Computed values

We ran r2SCAN+rVV10 on the reaction O-[C3H9Si]* + AlMe3 → O-AlMe2* + [C3H9Si]Me (AlMe3 = trimethylaluminium) at a full inhibitor layer of (dimethylamino)trimethylsilane (bound by SiMe3(NMe2) + H* → SiC3H9* + C2H7N; 2.8 per nm²), less one molecule per cell, on amorphous SiO2 with 4.1 OH per 100 Å² of surface (slab cell with a surface area of 1.45 nm²) (remark: one patch of a glass that a learned potential made; the slab has a lower form) and found that its reacting Si···C separation at the transition state is 2.42 angstrom, its reacting Al···O separation at the transition state is 1.87 angstrom, its reacting Si···O separation at the transition state is 2.03 angstrom and its reacting Al···C separation at the transition state is 2.09 angstrom.